RuInSr2O6 (C2/m, no. 12) / r2SCAN shifted to the HSE06 gap / theoretical absorption threshold measured from the band-gap energy 0.15 eV / E_onset (direct absorption, α = 10/μm) 3.04 eV / 589 nm absorption coefficient due to k-conserving transitions 0.00 per μm / ideal solar cell efficiency η (thickness L = 0.5 μm, direct absorption) 7.3 %
BaEuO2H2Cl2 (P3m1, no. 156) / r2SCAN shifted to the HSE06 gap / theoretical absorption threshold measured from the band-gap energy 0.62 eV / E_onset (direct absorption, α = 10/μm) 3.74 eV / 589 nm absorption coefficient due to k-conserving transitions 0.00 per μm / ideal solar cell efficiency η (thickness L = 0.5 μm, direct absorption) 3.4 %
Al2Po3 (Imm2, no. 44) / r2SCAN+rVV10 shifted to the HSE06 gap / theoretical absorption threshold measured from the band-gap energy 0.58 eV / E_onset (direct absorption, α = 10/μm) 2.35 eV / 589 nm absorption coefficient due to k-conserving transitions 4.4 per μm / ideal solar cell efficiency η (thickness L = 0.5 μm, direct absorption) 14.0 %
RuInCa2O6 (P2_1/c, no. 14) / r2SCAN shifted to the HSE06 gap / theoretical absorption threshold measured from the band-gap energy 0.32 eV / E_onset (direct absorption, α = 10/μm) 2.99 eV / 589 nm absorption coefficient due to k-conserving transitions 0.00 per μm / ideal solar cell efficiency η (thickness L = 0.5 μm, direct absorption) 7.2 %